Calculated properties

- gaseous AsMe2(NEt2), name: (diethylamino)dimethylarsine: ωB97X-D3(BJ) shortest As-C distance (center to ligand) 1.952 Å, longest As-C distance (center to ligand) 1.962 Å, As-N distance 1.848 Å, C-As-C angle 96 degrees, smallest C-As-N angle 99 degrees, largest C-As-N angle 103 degrees